Compound	Space group	Functional	Calculated E_g [eV]
orthorhombic disilicon dinitride oxide	Cmc2_1, no. 36	PW91	5.11